First-principles data

Formula, Space group, Case, Functional, Remark, Result
Hf₂NbTi₂C₅, R3m, -, PBE, -, average DOS within approximately ±0.4 eV of the Fermi level 0.222 states/eV per atom
VW₂NbS₈, P3m1, "neutral sulfur-on-tungsten antisite defect (S(W)) (site 2 of 2), 36-atom cell", PBE, -, average DOS within approximately ±0.4 eV of the Fermi level 0.371 states/eV per atom; spin polarisation of the electronic states near the Fermi level -10.50 %; net spin magnetisation per cell 2.506 Bohr magnetons; largest atomic spin magnetic moment 0.816 Bohr magnetons
PbZrSe₃, Cm, -, PBE, "doubtful: the average over energy may be far from the value at the Fermi level itself, and can even change the other way", average DOS within approximately ±0.4 eV of the Fermi level 0.239 states/eV per atom
TiTaAl₄, Amm2, -, PBE, -, average DOS within approximately ±0.4 eV of the Fermi level 0.428 states/eV per atom
Hf₃TiC₄, R-3m, -, PBEsol, -, average DOS within approximately ±0.4 eV of the Fermi level 0.162 states/eV per atom
Ti3Co3GeSi2, P-62m, -, r2SCAN, -, average DOS within approximately ±0.4 eV of the Fermi level 0.647 states/eV per atom
Cu₂Al₃, P-3m1, "tin-for-aluminum substitution (SnAl) (11-fold site), 16.7% Sn", r²SCAN+D3(BJ), -, average DOS within approximately ±0.4 eV of the Fermi level 0.310 states/eV per atom
Ga₂AlBi₃, P3m1, "thallium-for-aluminum substitution (TlAl), 1 in 4", PBE+D3(BJ), -, average DOS within approximately ±0.4 eV of the Fermi level 0.113 states/eV per atom
Si₃CGe₂, P3m1, "neutral carbon self-interstitial (Cᵢ), 24-atom cell", GFN1-xTB (tight binding), -, average DOS within approximately ±0.4 eV of the Fermi level 0.289 states/eV per atom
ZrReSi, P31m, "scandium-for-zirconium substitution (ScZr), 1 in 9", PBE, -, average DOS within approximately ±0.4 eV of the Fermi level 0.343 states/eV per atom
WIr3O8, Immm, "Bi substituting for Ir (site 1 of 2), 1 in 6", LDA, -, average DOS within approximately ±0.4 eV of the Fermi level 0.425 states/eV per atom
permingeatite (Cu₃SbSe₄), -, "silicon-for-antimony substitution (SiSb), 1 in 4", PBE+D3(BJ), -, average DOS within approximately ±0.4 eV of the Fermi level 0.411 states/eV per atom
GeSi₃C₃Sn, P3m1, -, GFN1-xTB (tight binding), -, average DOS within approximately ±0.4 eV of the Fermi level 0.090 states/eV per atom
CaPd₂Ge₂, I4/mmm, "gallium-for-germanium substitution (GaGe), 25% Ga", r2SCAN, -, average DOS within approximately ±0.4 eV of the Fermi level 0.486 states/eV per atom
Hf₃CN₂, C2/m, "neutral missing hafnium atom (VHf) (site 1 of 2), 30-atom cell", r2SCAN, -, average DOS within approximately ±0.4 eV of the Fermi level 0.199 states/eV per atom
TaMoS₃Te, P3m1, -, LDA, doubtful, average DOS within approximately ±0.4 eV of the Fermi level 0.383 states/eV per atom